In the lab, TlBr (cubic, Pm-3m) shows a density of 7.557 g/cm³ (290.3 K).
Task: estimate the rev-vdW-DF2 result for TlBr (R3m).
Answer: ρ 5.80 g/cc

Q: What does vdW-DF2 give for I6 Pt1 Sn1 (R3, #146)?
A: The ρ is 5.18 g/cc.